compound & system & method & remark & solute segregation energy, referenced to a substitutional site in bulk Cu (negative values favour segregation) [eV] \\
\hline
As impurity at the Σ5 (310)[001] symmetric tilt grain boundary in face-centered cubic Cu & on the most open Cu site of the GB, 1 solute/0.81 nm² & DFT (r2SCAN) & this method missed its lab check & -0.30 \\